* Li2CrVO4 (space group P2/m): r²SCAN+U formation energy -2.44 eV/atom
* Ba$_{2}$NiAsN (space group P4/mmm, #123): HSE06 computed band gap 0.00 eV